DFT results

formula; symmetry; case; functional; remark; result; experiment
τ-MnAl; P4/mmm, tetragonal; -; r2SCAN; -; "electronic DOS in a window of about ±0.2 eV centered on the Fermi energy 0.483 states/eV per atom; mean carrier speed at the Fermi energy 5.260 10⁵ m/s; spin polarization P close to the Fermi level -46.04 %; max. atomic spin moment m_s 2.648 μ_B"; MnAl (τ, P4/mmm): ordered moment 1.94 μB (for Mn)
VTaSi2; Pmmm, orthorhombic; pressurized to 20 GPa; LDA; -; electronic DOS in a window of about ±0.2 eV centered on the Fermi energy 0.599 states/eV per atom; -
Ga2Te2S; -; isolated sheet, in the In2Te2S lattice; PBE; doubtful; electronic DOS in a window of about ±0.2 eV centered on the Fermi energy 0.487 states/eV per atom; -
ordered TiS1.5Se0.5; P3m1, trigonal; (0001) in-plane biaxial strain of -1.5%; rev-vdW-DF2; -; "electronic DOS in a window of about ±0.2 eV centered on the Fermi energy 0.232 states/eV per atom; ΔE vs. the undeformed cell 4.439 meV/atom; mean in-plane normal stress in the tension-positive convention -2.347 GPa"; -
Nb3AlCN3; Pmm2, orthorhombic; -; optB88-vdW; -; electronic DOS in a window of about ±0.2 eV centered on the Fermi energy 0.336 states/eV per atom; -
MgPtO2; R-3m, rhombohedral; -; LDA+U; -; "electronic DOS in a window of about ±0.2 eV centered on the Fermi energy 1.228 states/eV per atom; mean carrier speed at the Fermi energy 1.701 10⁵ m/s"; -
Th3Ge2; P4/mbm, tetragonal; (001) in-plane biaxial strain of -2.25%; WC; -; electronic DOS in a window of about ±0.2 eV centered on the Fermi energy 0.913 states/eV per atom; -
4H-Ag; P6_3/mmc, hexagonal; P63/mmc before relaxation; PW91; -; "electronic DOS in a window of about ±0.2 eV centered on the Fermi energy 0.277 states/eV per atom; energy relative to fcc 2.97 meV/atom"; -
MgCu2N2; P-3m1, trigonal; -; PBE+D3; -; electronic DOS in a window of about ±0.2 eV centered on the Fermi energy 0.675 states/eV per atom; -
Ta2NbSi6; C222, orthorhombic; +2% equibiaxial strain in (001), other strain components zero; PBEsol; doubtful: the average over energy may be far from the value at the Fermi level itself, and can even change the other way; electronic DOS in a window of about ±0.2 eV centered on the Fermi energy 0.363 states/eV per atom; -
ordered Ta0.5Nb0.5C; P4/mmm, tetragonal; -0.75% strain applied along the [110] axis; WC; -; "electronic DOS in a window of about ±0.2 eV centered on the Fermi energy 0.336 states/eV per atom; mean carrier speed at the Fermi energy 8.603 10⁵ m/s; ΔE vs. the undeformed cell 1.058 meV/atom; uniaxial normal stress (compression negative) -4.604 GPa"; -
FePtCo6; P4/mmm; -; PBE; -; "electronic DOS in a window of about ±0.2 eV centered on the Fermi energy 1.092 states/eV per atom; spin polarization P close to the Fermi level -68.20 %; max. atomic spin moment m_s 2.594 μ_B"; -